First-principles data

monoclinic Pt₃Ge (space group No. 12)
functional: PBE
remark: doubtful
DOS within ~0.2 eV of EF: 0.232 states/eV per atom